Computed values

compound  system  method  remark  ΔE<sub>ads</sub> for the molecularly adsorbed state (negative = stable) [eV]
amorphous HfO<sub>2</sub> surface bearing 6.7 OH groups per nm²  trimethylgallium adsorbed on a full inhibitor layer of aniline (bound by aniline + OH* → C6H6N* + H2O; 4.2 per nm²), in-plane cell area 1.19 nm²  r2SCAN+rVV10  not checked against measurements; one patch of a glass that a learned potential made  -0.57
amorphous SiO<sub>2</sub> surface bearing 4.1 OH groups per nm²  H2O adsorbed on a full inhibitor layer of butyltrihydroxysilane (bound by Si(nBu)(OH)3 + H* → SiC4H11O2* + H2O; 2.8 per nm²), in-plane cell area 1.45 nm²  r2SCAN+rVV10  this method missed its lab check on layers' densities and losses; one patch of a glass that a learned potential made; the slab has a lower form  -0.82
clean TiN(100)  MoO2Cl2 adsorbed on a full inhibitor layer of octylphosphonic acid (bound by OctPO3H2 → PC8H18O3* + ½ H2; 5.0 per nm²), less one molecule per cell,, in-plane cell area 1.78 nm²  optB88-vdW//r2SCAN+rVV10  not checked against measurements; its electronic state is in doubt  -1.02
clean (0001) facet of Ru  dimethylbis(methylcyclopentadienyl)hafnium adsorbed on a full inhibitor layer of butanethiol (bound by BuSH → C4H9S* + ½ H2; 5.7 per nm²), in-plane cell area 1.57 nm²  r2SCAN+rVV10  not checked against measurements  -0.60
bare W(110)  tricarbonyl(cycloheptatriene)molybdenum adsorbed on a full inhibitor layer of aniline (bound by aniline → C6H6N* + ½ H2; 2.7 per nm²), less one molecule per cell,, 1.48 nm² cell  optB88-vdW//r2SCAN+rVV10  not checked against measurements  -1.14